DFT results

Zn at the Σ5 (001) twist boundary in face-centred cubic Cu, one solute atom per 0.64 nm² by r2SCAN (remark: this method missed its lab check) -> impurity segregation energy from substitutional solution in bulk copper, energetically most favourable site (negative if bound) -0.12 eV